First-principles data

When palmierite-type K2PbMo2O8 (on the lattice of Tl2PbMo2O8) is calculated with revTPSS (remark: doubtful), the average electron effective mass is 1.58 m_0.

When monoclinic C8H6Te2 (P2_1/c, No. 14) is calculated with TASK (remark: doubtful), the average electron effective mass is 2.78 m_0.